Computed values

| compound | system | method | remark | result |
|---|---|---|---|---|
| (001)-oriented polar orthorhombic Hf₀.₅Zr₀.₅O₂ (space group Pca2_1) between short-circuited (110)-oriented molybdenum electrodes | 8 cation planes thick, ordered alloy, bcc Mo strained to fit the film, abrupt single-domain model, polarization counted from cubic fluorite, with Zr in place of all the outermost cations at its top interface, at the top electrode | PBEsol on r2SCAN+rVV10 geometries | the same calculation in r2SCAN+rVV10 missed its lab check; includes any change in the interface's bonding | ferroelectric modulation of the electron barrier height (polarisation away from minus towards the electrode) -0.36 eV |
| (001)-oriented polar orthorhombic Hf₀.₅Zr₀.₅O₂ (space group Pca2_1) between short-circuited (110)-oriented tungsten electrodes | 8 cation planes thick, ordered alloy, bcc W strained to fit the film, single domain, polarization counted from cubic fluorite, with Ga in place of all the outermost cations and 1/2 O removed for each outermost cation at its top interface, at the top electrode | LDA on r2SCAN+rVV10 geometries | the same calculation in r2SCAN+rVV10 missed its lab check; an interface reacted; includes any change in the interface's bonding | ferroelectric modulation of the electron barrier height (polarisation away from minus towards the electrode) 0.92 eV |
| (001)-oriented polar orthorhombic HfO₂ (space group Pca2_1) between short-circuited (110)-oriented molybdenum electrodes | 8 cation planes thick, bcc Mo strained to fit the film, abrupt single-domain model, polarization counted from cubic fluorite, with 1/2 O removed and 1/2 N added for each outermost cation at its top interface, at the top electrode | r2SCAN+rVV10 | this method missed its lab check; includes any change in the interface's bonding | ferroelectric modulation of the electron barrier height (polarisation away from minus towards the electrode) 0.57 eV; effective screening length of the metal–ferroelectric interface 0.047 Å |